In₂SeS (No. 44), neutral H interstitial, 32-atom supercell, referenced to the pure elements / PET-OMAD-S+D3(BJ) (machine-learned potential) / E_f 0.8 eV
chrome carbide (Cr₃C₂) (No. 167) / DFT (r2SCAN) / lowest zone-centre optic mode frequency (negative when imaginary) -118.0 cm^-1
TiFeCo₄ intermetallic (No. 216), Cu incorporated on the Co sublattice, 1 out of 16 / DFT (PBEsol) (remark: doubtful) / unit-cell parameter a 6.518 angstrom / average distance from the dopant site to its 6 nearest neighbors 2.326 angstrom / ΔV_atom/V_atom 0.420 %
cesium silver rhodium fluoride Cs₂AgRhF₆ (No. 225) / DFT (PBEsol) / E_f -2.0 eV per atom
rubidium magnesium silver telluride RbMgAgTe₂ (No. 119), (100) surface plane, slab thickness = 6.7 Å / hybrid DFT (HSE06) / ionisation energy 4.1 eV
LaIrSbO (No. 129), (101) surface plane, slab thickness = 7.6 Å / r2SCAN+D3(BJ)-ATM / density of states within about 0.2 eV of the Fermi energy 0.203 states/eV per atom
MgTi₂FeIr₂Ga₂ (No. 115), neutral antisite Fe on the Mg sublattice, 32-atom supercell, referenced to the pure elements / MACE-MPA-0 (machine-learned potential) / E_f -0.2 eV
Ta₂W₂C₃Si (No. 12), (010) surface plane, slab thickness = 4.6 Å / DFT (r2SCAN) (remark: doubtful: it includes the strain energy of another functional's geometry) / surface energy γ 2.5 J/m^2